Computed values

Sr2MnO4 (I4/mmm) (at 300 K) was studied in r²SCAN+U, where its lattice thermal conductivity along the a axis within a single 100 nm grain equals 7.9 W m-1 K-1, its single-grain lattice thermal conductivity κ_l (b axis, 100 nm grain) equals 7.9 W m-1 K-1 and its grain-interior phonon thermal conductivity parallel to c at 100 nm grain size equals 4.3 W m-1 K-1.